## Ti replacing Cu at the Σ5 (310) symmetric tilt boundary about [001] in the θ phase CuAl2, solute swapped for a Cu atom 1.6 Å from the plane of the boundary, one per 0.91 nm² of boundary area
r²SCAN results
remark: not checked against measurements; a lower, rearranged form isn't counted
segregation energy E_seg (zero: solute substituting in bulk CuAl2, negative: bound): -0.47 eV